Ta2WMo2O14 in P1 | r2SCAN+rVV10 | density 6.04 g/cc | energy above the convex hull of competing phases 18 meV/atom | crystal binding energy relative to isolated atoms 6.56 eV/atom
CaMgSe2 in R-3m, No. 166 | r²SCAN | density 3.97 g/cc | energy above the convex hull of competing phases 27 meV/atom | crystal binding energy relative to isolated atoms 4.08 eV/atom